Simulation summary

MACE-MPA-0 (machine-learned potential) run on Y2PtAl (110) surface (P4/mmm), film thickness 7.5 Å finished: γ_surf = 0.98 J/m²
PET-MAD-S 1.6 (machine-learned potential) run on Sr2Sb (I4/mmm), (100) surface, 7.4 Å film finished: γ_surf = 0.55 J/m²
BEEF-vdW run on Pt6Ni5Al (100) surface (C2/m), film thickness 19.4 Å (remark: doubtful: it includes the strain energy of another functional's geometry) finished: γ_surf = 1.56 J/m²
DFT (PBEsol) run on PtNi3 (C2/m), (010) surface, 5.2 Å film finished: γ_surf = 2.55 J/m²
DFT-LDA run on CoSi (P21/c), (100) surface, 7.6 Å film (remark: doubtful: it includes the strain energy of another functional's geometry) finished: γ_surf = 2.65 J/m²
HSE06 hybrid DFT run on TiNbSb (P4/nmm), (100) surface, 8.8 Å film (remark: doubtful: it includes the strain energy of another functional's geometry) finished: γ_surf = 1.90 J/m²
r2SCAN meta-GGA run on Zr2B (11-20) surface (R3m), film thickness 9.5 Å (remark: doubtful: the cells may differ in a second way, such as a distortion that only some of them made, so their differences needn't come from the stated change) finished: γ_surf = 2.12 J/m²
HSE06 hybrid DFT run on YbTl3 (111) surface (Pm-3m), film thickness 8.2 Å (remark: doubtful: it includes the strain energy of another functional's geometry) finished: γ_surf = 0.47 J/m²
r2SCAN meta-GGA run on RbSbTe2 (R3m), (11-20) surface, 8.9 Å film (remark: doubtful: it includes the strain energy of another functional's geometry) finished: γ_surf = 0.19 J/m²
BEEF-vdW run on YAlCO (11-20) surface (P63mc), film thickness 3.4 Å (remark: doubtful: it includes the strain energy of another functional's geometry) finished: γ_surf = 1.41 J/m²
PET-OMAD-S (machine-learned potential) run on ScZr2Co (110) surface (Pnma), film thickness 7.6 Å finished: γ_surf = 1.65 J/m²
DFT (PBEsol) run on CaCo4Sn6 (I-42m), (001) surface, 9.3 Å film finished: γ_surf = 1.18 J/m²